When the (010) surface plane of Ge5Si (Imm2) (12.1 Å film, hydrogen-capped) is calculated with optB88-vdW, the computed energy gap is 0.68 eV.